{"formula": "wurtzite aluminum nitride", "sg": "P63mc, no. 186", "case": "Mn incorporated on the Al sublattice (Mn_Al), charge +1, spin 3/2, about Cs symmetry, nucleus: Al with 4 N at 1.87 to 1.94 Å, 3.11 Å from the atom with the most spin, mean of 2 alike", "xc": "PBEsol on HSE06 geometries", "e²qQ/h of ²⁷Al [MHz]": 4.39, "atomic spin population (Voronoi partitioning) [electrons]": 0.011}
{"formula": "α-Al2O3", "sg": "R-3c", "case": "Hf on Al's site next to La on Al's site, charge 0, spin 1/2, about C3 symmetry, nucleus: Al with 6 O at 1.84 to 2.01 Å, 3.57 Å from the atom with the most spin, mean of 3 alike", "xc": "r2SCAN on HSE06 geometries", "e²qQ/h of ²⁷Al [MHz]": -3.77, "atomic spin population (Voronoi partitioning) [electrons]": 0.001}